* LiCd₃ (space group I4/mmm, #139), wavelength: 300, thickness: 10: PBEsol chroma C* 3, solar absorptance of a flat surface 21 %, daylight transmittance at a film thickness of 10 nm 13 %, width of the spectral range with hyperbolic behavior 0.00 eV, polarization contrast in reflectance at 300 nm 2 points
* Ba₂PtCu (space group P6₃/mmc, #194), wavelength: 633, thickness: 10: PBEsol chroma C* 6, solar absorptance of a flat surface 53 %, light transmittance τv for a 10-nm-thick layer 42 %, width of the spectral range with hyperbolic behavior 0.00 eV
* YPd₂Au (space group P4/mmm, #123), wavelength: 633, thickness: 10: r2SCAN chroma C* 4, solar absorptance of a flat surface 45 %, daylight transmittance at a film thickness of 10 nm 22 %, width of the spectral range with hyperbolic behavior 0.00 eV, polarization contrast in reflectance at 633 nm 1 points
* CaInSn₂ (space group P4/mmm, #123), wavelength: 633, thickness: 10: PBE chroma C* 1, solar absorptance of a flat surface 19 %, light transmittance τv for a 10-nm-thick layer 22 %, width of the spectral range with hyperbolic behavior 0.00 eV
* YNi2Zn3 (space group P6/mmm), wavelength: 633, thickness: 10: PBEsol chroma C* 2, solar absorptance of a flat surface 35 %, daylight transmittance at a film thickness of 10 nm 32 %, width of the spectral range with hyperbolic behavior 0.00 eV, polarization contrast in reflectance at 633 nm 22 points, spectrally averaged (400–700 nm) volume-normalised absorption of a small nanosphere in water 21.0 μm² per μm³
* Ca₂GeAsN₂ (space group P4mm, #99), wavelength: 633, thickness: 20: r2SCAN chroma C* 9, solar absorptance of a flat surface 44 %, light transmittance τv for a 20-nm-thick layer 48 %, width of the spectral range with hyperbolic behavior 1.26 eV
* ordered LaIn₀.₂₅Al₀.₇₅ (space group Amm2, #38), wavelength: 633, thickness: 10: r2SCAN chroma C* 1, solar absorptance of a flat surface 38 %, daylight transmittance at a film thickness of 10 nm 19 %, width of the spectral range with hyperbolic behavior 0.00 eV, polarization contrast in reflectance at 633 nm 3 points
* CaIn7Sn (space group Fmm2), wavelength: 633, thickness: 10: PBEsol chroma C* 1, solar absorptance of a flat surface 15 %, daylight transmittance at a film thickness of 10 nm 16 %, width of the spectral range with hyperbolic behavior 0.00 eV, polarization contrast in reflectance at 633 nm 2 points, spectrally averaged (400–700 nm) volume-normalised absorption of a small nanosphere in water 6.6 μm² per μm³